First-principles data

With r²SCAN-D4//ωB97X-D3(BJ), we obtain for H atom loss from gaseous GeH2Cl to form GeHCl (remark: not checked against measurements) a bond dissociation energy (BDE) at 0 K of 2.04 eV. With LAK on r²SCAN geometries, we obtain for an O atom (bonded to 1 In, 1 Ga and 2 Zn; 3.89 Å from the defect) at an O vacancy (charge +2; the missing O was bonded to 2 Ga and 1 Zn; nearest metals Ga at 2.1 Å, Zn at 2.2 Å, Ga at 2.6 Å, Zn at 3.0 Å and In at 3.2 Å) in amorphous InGaZnO4 (a-InGaZnO4) (remark: such values missed their lab check; a learned potential made the glass) a ¹⁷O quadrupolar coupling constant C_Q of 0.66 MHz. With r2SCAN meta-GGA, we obtain for the Σ7 (111) twist grain boundary in fcc Al a largest cavity radius, center to nearest nucleus of 2.00 Å. Calculations on a C atom (in a molecule with no bond to the surface; bonded to 2 C and 2 Co) of intact adsorbed dicobalt hexacarbonyl tert-butylacetylene on non-crystalline SiO2 carrying 4.1 OH per nm² of surface (coverage 0.69 per nm²) with r²SCAN+rVV10 (remark: one small patch, and a learned potential made the glass; the surface is metastable, as it has a lower form) yield a minimum C–C bond length of 1.35 Å, a longest C-C bond distance of 1.50 Å, a shortest C–Co bond length of 1.95 Å, a largest bonded C–Co distance of 1.97 Å and a z − z(top heavy atom of the adsorbate-free surface) of 0.5 Å. Calculations on aqueous-phase [NiCl(H2O)5]+ (octahedral, triplet) with ωB97M-V/SMD//B3LYP-D4 with no outer waters yield an IAO charge on Ni of 1.36 e, an IAO charge on the Cl ligand of -0.79 e, a mean IAO charge of the aqua ligands of 0.09 e, a partial charge on the most positive H atom from intrinsic atomic orbital analysis of 0.434 e and a spin population ρs(Ni) of 1.77. Calculations on the gas-phase reaction Ti(NMe2)3(OiPr) → Ti(NMe2)2(OiPr) + NMe2 with ωB97M(2)//PBE0-D3(BJ) (remark: not checked against measurements) yield a bond dissociation enthalpy (BDE) at 298 K of 332.9 kJ mol⁻¹. With rev-vdW-DF2 + harmonic transition-state theory, we obtain for inward C diffusion at Rh(100) (1.7 C atoms/nm², from its most stable site up to 2.15 Å deep to that 2.15 to 4.3 Å deep) a log10 of the rate coefficient in 1/s at 200 °C of -5.8, a log10 of the rate coefficient in 1/s at 300 °C of -2.5 and a log10 of the rate coefficient in 1/s at 400 °C of -0.2. With DFT (PBEsol), we obtain for layered hexagonal (held flat) GaN with Zn on 8.33% of the cation sites and Nb on 4.17% of the cation sites (stress-free, one quasi-random Ga42Zn4Nb2N48 cell) (remark: not checked against measurements) a lattice constant a of 3.319 Å and a cell parameter c of 4.747 Å.